Simulation summary

EuFeOSe [Cmc21]
functional: HSE06
calculated band gap: 1.7 eV